Calculated properties

## AgBS2 [I-42d], spin-restricted
r2SCAN results
volume per atom: 16 Å^3/atom

## Cu8Ga [I4/mmm]
r2SCAN+rVV10 results
volume per atom: 12 Å^3/atom

## SrCaNi [P21/m]
r2SCAN+rVV10 results
volume per atom: 32 Å^3/atom

## In2AlSb3 [I-4m2]
r2SCAN+rVV10 results
volume per atom: 33 Å^3/atom